Formula & System & Method & Remark & Result \\
\hline
reaction W(N(CH3)2)* → W(CH3NCH2)* + H* on Si-terminated tetragonal WSi2(112) & - & rev-vdW-DF2 & this method missed its lab check; the barrier may be too low, as DFT didn't follow the whole path & activation energy (E$_{a}$) relative to the adsorbed reactant state 0.88 eV \\
splitting of surface-bound OH into adsorbed hydrogen and oxygen atoms on Al-terminated RuAl(100) & - & RPBE//rev-vdW-DF2 & - & activation energy (E$_{a}$) relative to the adsorbed reactant state 1.03 eV \\
reaction AlH2(Me-amd)* → AlH2* + Me-amd* on Al-terminated θ-CuAl2(001) & Me-amd: N,N'-dimethylacetamidinate & optB88-vdW//rev-vdW-DF2 & the same calculation in rev-vdW-DF2 missed its lab check; DFT didn't follow the whole path & activation energy (E$_{a}$) relative to the adsorbed reactant state 0.63 eV; transition-state energy referenced to the vapor-phase reactant -1.55 eV \\
the reaction MoCp(CO)2(NO)* → MoCp(CO)(NO)* + CO* on Mo(111) & - & optB88-vdW//rev-vdW-DF2 & the same calculation in rev-vdW-DF2 missed its lab check; it probably has a faster way to split & activation energy (E$_{a}$) relative to the adsorbed reactant state 0.12 eV; transition-state energy referenced to the vapor-phase reactant -5.20 eV \\
*SiHF$_{2}$ → *SiHF + *F over Ir(211) & - & optB88-vdW//rev-vdW-DF2 & the same calculation in rev-vdW-DF2 missed its lab check & activation energy (E$_{a}$) relative to the adsorbed reactant state 1.01 eV \\
CH$_{2}$C(CH$_{2}$)NC* → CH$_{2}$CCH$_{2}$* + CN* on Ni/Si-terminated NiSi(111) & - & r2SCAN+rVV10//rev-vdW-DF2 & the same calculation in rev-vdW-DF2 missed its lab check & activation energy (E$_{a}$) relative to the adsorbed reactant state 0.88 eV \\
the reaction CH3CH(CH2)CH2* → CH3C(CH2)CH2* + H* on Al/Ir-terminated IrAl(110) & - & RPBE//rev-vdW-DF2 & - & activation energy (E$_{a}$) relative to the adsorbed reactant state 0.88 eV \\
dissociation of adsorbed AlH$_{3}$(N(CH$_{3}$)$_{3}$) into adsorbed AlH$_{3}$ and adsorbed N(CH$_{3}$)$_{3}$ on Al/Rh-terminated RhAl(110) & - & RPBE//rev-vdW-DF2 & it probably has a faster way to split & activation energy (E$_{a}$) relative to the adsorbed reactant state 0.81 eV; transition-state energy referenced to the vapor-phase reactant -1.43 eV \\
conversion of an adsorbed C5 ring to adsorbed CCCCC on Ru(0001) & ring-C5: a ring of bare carbon atoms & optB88-vdW//rev-vdW-DF2 & the same calculation in rev-vdW-DF2 missed its lab check & activation energy (E$_{a}$) relative to the adsorbed reactant state 0.32 eV \\
the reaction Al(N(CH3)3)* → Al* + N(CH3)3* on Cu(111) & - & r2SCAN+rVV10//rev-vdW-DF2 & the same calculation in rev-vdW-DF2 missed its lab check & activation energy (E$_{a}$) relative to the adsorbed reactant state 0.99 eV \\
SiH$_{3}$F* → SiH$_{2}$F* + H* on the Si/Ti-terminated C54-TiSi$_{2}$(131) surface (lattice parameters a < b < c) & - & RPBE//rev-vdW-DF2 & - & activation energy (E$_{a}$) relative to the adsorbed reactant state 0.10 eV; transition-state energy referenced to the vapor-phase reactant -0.53 eV \\
dissociation step Mo(NH$_{2}$)(HF)F$_{3}$(ad) → Mo(NH$_{2}$)F$_{3}$(ad) + HF(ad) on β-Mo$_{2}$N(001) with mixed Mo/N termination & - & RPBE//rev-vdW-DF2 & the top lies below the separated reactants or products & activation energy (E$_{a}$) relative to the adsorbed reactant state -0.01 eV \\